DFT results

Ru₂IrNi₂Al₅ (No. 99) by r2SCAN -> enthalpy of formation -0.8 eV atom⁻¹